Simulation summary

- Zr3NiAu2Al3 (P-62m): r2SCAN colour CIELAB (L*) 78, colour CIELAB (a*) 2, colour CIELAB (b*) 3, colour CIELAB (C*) 3
- MgTi2V (P4/mmm): r2SCAN colour CIELAB (L*) 77, colour CIELAB (a*) 1, colour CIELAB (b*) -2, colour CIELAB (C*) 2
- Ga4Cr (Im-3m): r2SCAN colour CIELAB (L*) 77, colour CIELAB (a*) -6, colour CIELAB (b*) 3, colour CIELAB (C*) 7
- Ca2BaSi6 (Immm): r2SCAN colour CIELAB (L*) 70, colour CIELAB (a*) -1, colour CIELAB (b*) 2, colour CIELAB (C*) 2
- Mg2Pt3Ga (R-3m): r2SCAN colour CIELAB (L*) 82, colour CIELAB (a*) -2, colour CIELAB (b*) 5, colour CIELAB (C*) 5
- IrSmSi3 (I4mm): r2SCAN colour CIELAB (L*) 78, colour CIELAB (a*) 2, colour CIELAB (b*) 1, colour CIELAB (C*) 2
- NbZr4N4 (I4/m): r2SCAN colour CIELAB (L*) 84, colour CIELAB (a*) -1, colour CIELAB (b*) 5, colour CIELAB (C*) 5
- Zn17Th2 (R-3m): r2SCAN colour CIELAB (L*) 86, colour CIELAB (a*) -2, colour CIELAB (b*) 1, colour CIELAB (C*) 2
- Cu6SrSi4 (P-6m2): r2SCAN colour CIELAB (L*) 82, colour CIELAB (a*) 2, colour CIELAB (b*) 6, colour CIELAB (C*) 7
- Al2Pt5Ge (Pbam): r2SCAN colour CIELAB (L*) 79, colour CIELAB (a*) 1, colour CIELAB (b*) 4, colour CIELAB (C*) 4
- Sn3GaRh2Ca2 (Cm): r2SCAN colour CIELAB (L*) 73, colour CIELAB (a*) 0.00, colour CIELAB (b*) 3, colour CIELAB (C*) 3
- CeMgZn2 (Fm-3m): r2SCAN colour CIELAB (L*) 79, colour CIELAB (a*) 5, colour CIELAB (b*) 11, colour CIELAB (C*) 12
- Fe2Mo (Fd-3m): r2SCAN colour CIELAB (L*) 83, colour CIELAB (a*) -2, colour CIELAB (b*) 1, colour CIELAB (C*) 3
- AlZn4Ba2Ge3 (P-4m2): r2SCAN colour CIELAB (L*) 75, colour CIELAB (a*) 1, colour CIELAB (b*) -5, colour CIELAB (C*) 6
- Rh2FeSi (P4/mmm): r2SCAN colour CIELAB (L*) 76, colour CIELAB (a*) 3, colour CIELAB (b*) 2, colour CIELAB (C*) 4
- La2SnBi4 (I4/mmm): r2SCAN+rVV10 colour CIELAB (L*) 79, colour CIELAB (a*) 1, colour CIELAB (b*) -1, colour CIELAB (C*) 1